Simulation summary

- HgZn4Te5 (space group R3m), +3% uniaxial strain along [1-100]: MACE-MPA-0 (machine-learned potential) energy relative to the unstrained cell 4.291 meV/atom, uniaxial stress, positive in tension 1.486 GPa
- scheelite-type scandium vanadate (space group I4<sub>1</sub>/a): G0W0+BSE binding energy of the lowest direct exciton 0.790 eV, energy of the lowest bright exciton 3.579 eV, refractive index at 589 nm with excitons 2.408
- Mg3Cd3Zn2O8 (space group P4mm): r²SCAN formation energy -1.9 eV per atom
- Sr<sub>2</sub>AgAuPSb (space group Cm): HSE formation energy -0.9 eV per atom
- copper zinc silicon sulfide (space group Pmn2<sub>1</sub>): r²SCAN calculated smallest direct gap 1.788 eV [expt.: smallest direct gap 3.48 eV (wurtz-stannite, single crystal, E parallel to c, extrapolated to 0 K, piezoreflectance)]
- Zr<sub>6</sub>CN<sub>5</sub> (space group R32), on the lattice of Nb6CN5: AM05 density of states within about 0.4 eV of the Fermi level 0.519 states/eV per atom
- Ba2FeO3 (space group Immm): HSE (remark: doubtful) formation energy -2.3 eV per atom
- Cs<sub>2</sub>Ag<sub>2</sub>HfSeS<sub>3</sub> (space group P1): HSE mean distance from S to its 3 nearest neighbours 2.544 Å
- KGeSb (space group P3m1): r²SCAN volume 32 Å³ per atom
- CaMgZnAl (space group F-43m): r²SCAN lattice constant a 6.961 Å, density 3.086 g/cm³, mean distance to the nearest neighbour 3.014 Å, shortest distance from Zn to its first shell of neighbours 3.014 Å, longest distance from Zn to its first shell of neighbours 3.014 Å
- InGaNBi (space group Pm): r²SCAN volume 22 Å³ per atom
- ScZrRuCo (space group P4mm), +2.4% biaxial strain in the (100) plane, other dimensions held: HSE (remark: without LO-TO splitting) highest zone-center phonon frequency 299 cm⁻¹